{"compound": "intermetallic Ba2RhAu", "space_group": "Amm2", "method": "r2SCAN", "main component Vzz of the EFG tensor at Rh [×10²¹ V/m²]": 3.94, "asymmetry parameter of the electric field gradient at Rh": 0.35}
{"compound": "intermetallic RhBi4", "space_group": "P4/nbm", "method": "r2SCAN+rVV10", "main component Vzz of the EFG tensor at Rh [×10²¹ V/m²]": -2.74, "asymmetry parameter of the electric field gradient at Rh": 0.00, "main component Vzz of the EFG tensor at Bi [×10²¹ V/m²]": -19.0, "asymmetry parameter of the electric field gradient at Bi": 0.38, "absolute value of the nuclear quadrupole coupling constant of bismuth [MHz]": 194, "highest NQR transition frequency for Bi [MHz]": 31.9}
{"compound": "intermetallic La2Ni2Zn", "space_group": "C2/c", "method": "r2SCAN", "main component Vzz of the EFG tensor at La [×10²¹ V/m²]": 10.6, "asymmetry parameter of the electric field gradient at La": 0.54, "absolute value of the nuclear quadrupole coupling constant of lanthanum [MHz]": 53.0, "highest NQR transition frequency for La [MHz]": 11.0, "main component Vzz of the EFG tensor at Ni [×10²¹ V/m²]": 6.65, "asymmetry parameter of the electric field gradient at Ni": 0.15}
{"compound": "C12H12N4O4Zn", "space_group": "P-1", "method": "r2SCAN+rVV10", "main component Vzz of the EFG tensor at Zn [×10²¹ V/m²]": -2.80, "asymmetry parameter of the electric field gradient at Zn": 0.87, "absolute value of the nuclear quadrupole coupling constant of zinc [MHz]": 8.26, "highest NQR transition frequency for Zn [MHz]": 2.23}
{"compound": "intermetallic V4W4Mo", "space_group": "I4/mmm", "method": "r2SCAN", "main component Vzz of the EFG tensor at V [×10²¹ V/m²]": -0.23, "asymmetry parameter of the electric field gradient at V": 1, "absolute value of the nuclear quadrupole coupling constant of vanadium [MHz]": 0.294, "highest NQR transition frequency for V [MHz]": 0.056, "main component Vzz of the EFG tensor at W [×10²¹ V/m²]": -3.40, "asymmetry parameter of the electric field gradient at W": 0.46}
{"compound": "RbTlAs2O6", "space_group": "C2/c", "method": "r2SCAN", "main component Vzz of the EFG tensor at As [×10²¹ V/m²]": -19.6, "asymmetry parameter of the electric field gradient at As": 0.47, "absolute value of the nuclear quadrupole coupling constant of arsenic [MHz]": 147, "highest NQR transition frequency for As [MHz]": 76.4}
{"compound": "CaFeZrNbO7", "space_group": "C2/c", "method": "r2SCAN+U", "main component Vzz of the EFG tensor at Ca [×10²¹ V/m²]": -1.14, "asymmetry parameter of the electric field gradient at Ca": 0.43, "absolute value of the nuclear quadrupole coupling constant of calcium [MHz]": 1.13, "highest NQR transition frequency for Ca [MHz]": 0.237, "main component Vzz of the EFG tensor at Zr [×10²¹ V/m²]": 6.61, "asymmetry parameter of the electric field gradient at Zr": 0.15}
{"compound": "potassium lithium hafnium sulfide (K2Li2HfS4)", "space_group": "C2/m", "method": "r2SCAN", "main component Vzz of the EFG tensor at K [×10²¹ V/m²]": -1.26, "asymmetry parameter of the electric field gradient at K": 0.14, "absolute value of the nuclear quadrupole coupling constant of potassium [MHz]": 1.84, "highest NQR transition frequency for K [MHz]": 0.923, "main component Vzz of the EFG tensor at Li [×10²¹ V/m²]": -0.035, "asymmetry parameter of the electric field gradient at Li": 0.77}
{"compound": "potassium lithium strontium chloride (K2LiSrCl5)", "space_group": "Cmc21", "method": "r2SCAN+rVV10", "main component Vzz of the EFG tensor at Li [×10²¹ V/m²]": 0.086, "asymmetry parameter of the electric field gradient at Li": 0.35, "absolute value of the nuclear quadrupole coupling constant of lithium [MHz]": 0.083, "highest NQR transition frequency for Li [MHz]": 0.042, "main component Vzz of the EFG tensor at Sr [×10²¹ V/m²]": -1.80, "asymmetry parameter of the electric field gradient at Sr": 0.77}
{"compound": "BaAlGeF", "space_group": "P4/nmm", "method": "r2SCAN", "main component Vzz of the EFG tensor at Ba [×10²¹ V/m²]": -0.34, "asymmetry parameter of the electric field gradient at Ba": 0.00, "absolute value of the nuclear quadrupole coupling constant of barium [MHz]": 1.95, "highest NQR transition frequency for Ba [MHz]": 0.976, "main component Vzz of the EFG tensor at Al [×10²¹ V/m²]": -0.29, "asymmetry parameter of the electric field gradient at Al": 0.00}
{"compound": "antiperovskite Co3InN", "method": "r2SCAN", "main component Vzz of the EFG tensor at Co [×10²¹ V/m²]": 4.97, "asymmetry parameter of the electric field gradient at Co": 0.00, "absolute value of the nuclear quadrupole coupling constant of cobalt [MHz]": 50.5, "highest NQR transition frequency for Co [MHz]": 10.8, "main component Vzz of the EFG tensor at In [×10²¹ V/m²]": 0.00, "main component Vzz of the EFG tensor at N [×10²¹ V/m²]": 0.00}
{"compound": "Ag2MnSbSe4", "space_group": "Pmn21", "method": "r2SCAN+rVV10", "main component Vzz of the EFG tensor at Ag [×10²¹ V/m²]": 2.94, "asymmetry parameter of the electric field gradient at Ag": 0.89, "main component Vzz of the EFG tensor at Mn [×10²¹ V/m²]": 0.71, "asymmetry parameter of the electric field gradient at Mn": 0.17, "absolute value of the nuclear quadrupole coupling constant of manganese [MHz]": 5.65, "highest NQR transition frequency for Mn [MHz]": 1.69}
{"compound": "Ba6Co2ON6", "space_group": "R-3", "method": "r2SCAN", "main component Vzz of the EFG tensor at Ba [×10²¹ V/m²]": -9.54, "asymmetry parameter of the electric field gradient at Ba": 0.60, "absolute value of the nuclear quadrupole coupling constant of barium [MHz]": 54.4, "highest NQR transition frequency for Ba [MHz]": 28.8, "main component Vzz of the EFG tensor at Co [×10²¹ V/m²]": 2.43, "asymmetry parameter of the electric field gradient at Co": 0.65}
{"compound": "ordered K0.5Na0.5O2", "space_group": "P2/c", "method": "r2SCAN", "main component Vzz of the EFG tensor at K [×10²¹ V/m²]": -1.56, "asymmetry parameter of the electric field gradient at K": 0.01, "absolute value of the nuclear quadrupole coupling constant of potassium [MHz]": 2.27, "highest NQR transition frequency for K [MHz]": 1.14, "main component Vzz of the EFG tensor at Na [×10²¹ V/m²]": 0.58, "asymmetry parameter of the electric field gradient at Na": 0.39}
{"compound": "intermetallic Ca3Au2Ga", "space_group": "P4/mmm", "method": "r2SCAN", "main component Vzz of the EFG tensor at Ga [×10²¹ V/m²]": -4.70, "asymmetry parameter of the electric field gradient at Ga": 0.00, "absolute value of the nuclear quadrupole coupling constant of gallium [MHz]": 19.4, "highest NQR transition frequency for Ga [MHz]": 9.72}
{"compound": "AgAsSe", "space_group": "P21", "method": "r2SCAN", "main component Vzz of the EFG tensor at Ag [×10²¹ V/m²]": -10.2, "asymmetry parameter of the electric field gradient at Ag": 0.87, "main component Vzz of the EFG tensor at As [×10²¹ V/m²]": -14.5, "asymmetry parameter of the electric field gradient at As": 0.96, "absolute value of the nuclear quadrupole coupling constant of arsenic [MHz]": 109, "highest NQR transition frequency for As [MHz]": 62.4}
{"compound": "silver scandium zirconium sulfide (Ag2ScZr2S6)", "space_group": "P-31m", "method": "r2SCAN", "main component Vzz of the EFG tensor at Ag [×10²¹ V/m²]": -0.96, "asymmetry parameter of the electric field gradient at Ag": 0.00, "main component Vzz of the EFG tensor at Sc [×10²¹ V/m²]": -0.74, "asymmetry parameter of the electric field gradient at Sc": 0.00, "absolute value of the nuclear quadrupole coupling constant of scandium [MHz]": 3.96, "highest NQR transition frequency for Sc [MHz]": 0.848}
{"compound": "rubidium lead rhodium chloride (RbPbRhCl6)", "space_group": "P312", "method": "r2SCAN+rVV10", "main component Vzz of the EFG tensor at Rb [×10²¹ V/m²]": -1.78, "asymmetry parameter of the electric field gradient at Rb": 0.00, "absolute value of the nuclear quadrupole coupling constant of rubidium [MHz]": 5.76, "highest NQR transition frequency for Rb [MHz]": 2.88, "main component Vzz of the EFG tensor at Pb [×10²¹ V/m²]": 14.1, "asymmetry parameter of the electric field gradient at Pb": 0.00}
{"compound": "intermetallic SrMg11Au", "space_group": "C2/m", "method": "r2SCAN", "main component Vzz of the EFG tensor at Sr [×10²¹ V/m²]": 1.24, "asymmetry parameter of the electric field gradient at Sr": 0.02, "absolute value of the nuclear quadrupole coupling constant of strontium [MHz]": 9.15, "highest NQR transition frequency for Sr [MHz]": 1.52}
{"compound": "intermetallic Sr2AgIn3Al4", "space_group": "P-4m2", "method": "r2SCAN", "main component Vzz of the EFG tensor at Sr [×10²¹ V/m²]": -1.68, "asymmetry parameter of the electric field gradient at Sr": 0.97, "absolute value of the nuclear quadrupole coupling constant of strontium [MHz]": 12.4, "highest NQR transition frequency for Sr [MHz]": 1.89, "main component Vzz of the EFG tensor at Ag [×10²¹ V/m²]": -5.46, "asymmetry parameter of the electric field gradient at Ag": 0.00}
{"compound": "francium lead bismuth chloride (FrPbBiCl6)", "space_group": "P312", "method": "r2SCAN+rVV10", "main component Vzz of the EFG tensor at Fr [×10²¹ V/m²]": -2.47, "asymmetry parameter of the electric field gradient at Fr": 0.00, "main component Vzz of the EFG tensor at Pb [×10²¹ V/m²]": 3.06, "asymmetry parameter of the electric field gradient at Pb": 0.00, "main component Vzz of the EFG tensor at Bi [×10²¹ V/m²]": -0.31, "asymmetry parameter of the electric field gradient at Bi": 0.00}
{"compound": "intermetallic ScMgInSn", "space_group": "Pmmm", "method": "r2SCAN", "main component Vzz of the EFG tensor at Sc [×10²¹ V/m²]": 0.31, "asymmetry parameter of the electric field gradient at Sc": 0.09, "absolute value of the nuclear quadrupole coupling constant of scandium [MHz]": 1.64, "highest NQR transition frequency for Sc [MHz]": 0.351, "main component Vzz of the EFG tensor at Mg [×10²¹ V/m²]": 0.71, "asymmetry parameter of the electric field gradient at Mg": 0.57}
{"compound": "C5H8BrCuF2NO2", "space_group": "P21/m", "method": "r2SCAN+rVV10", "main component Vzz of the EFG tensor at N [×10²¹ V/m²]": -5.69, "asymmetry parameter of the electric field gradient at N": 0.12, "absolute value of the nuclear quadrupole coupling constant of nitrogen [MHz]": 2.81, "highest NQR transition frequency for N [MHz]": 2.19, "main component Vzz of the EFG tensor at Cu [×10²¹ V/m²]": 21.3, "asymmetry parameter of the electric field gradient at Cu": 0.51}
{"compound": "Tl2AgAsCl6", "space_group": "I4/m", "method": "r2SCAN+rVV10", "main component Vzz of the EFG tensor at Tl [×10²¹ V/m²]": -5.61, "asymmetry parameter of the electric field gradient at Tl": 0.00, "main component Vzz of the EFG tensor at Ag [×10²¹ V/m²]": 2.15, "asymmetry parameter of the electric field gradient at Ag": 0.00, "main component Vzz of the EFG tensor at As [×10²¹ V/m²]": -0.25, "asymmetry parameter of the electric field gradient at As": 0.01}